{"compound": "Y2Ni5Zn5", "space_group": "Pmmm", "method": "r2SCAN", "states at the Fermi level [per eV per atom]": 0.51}
{"compound": "Mg6NiRh5", "space_group": "Immm", "method": "r2SCAN", "states at the Fermi level [per eV per atom]": 0.44}